DFT results

[PET-OMat-S (machine-learned potential)] RuCd2C6N6 in P-31m, phosphorus replacing nitrogen, site fraction 1/18: substitution energy E_sub = 2.68 eV